When the reaction SiH3F* → SiH2F* + H* on Ru/Si-terminated CsCl-type RuSi(110) is calculated with rev-vdW-DF2 (remark: it probably has a faster way to split), the Si-H distance in the transition state (breaking bond) is 3.27 Å, the magnitude of the transition state's imaginary frequency (rigid slab) is 480 cm-1, the net Bader charge on the adsorbate in the transition state is -0.02 e and the zero-point correction to the forward barrier is -0.08 eV.
When SiH3I(a) → SiH2I(a) + H(a) on NiSi(111)-Ni/Si is calculated with rev-vdW-DF2 (remark: DFT didn't follow the whole path), the Si-H distance in the transition state (breaking bond) is 2.35 Å, the magnitude of the transition state's imaginary frequency (rigid slab) is 596 cm-1, the net Bader charge on the adsorbate in the transition state is -0.40 e and the zero-point correction to the forward barrier is -0.08 eV.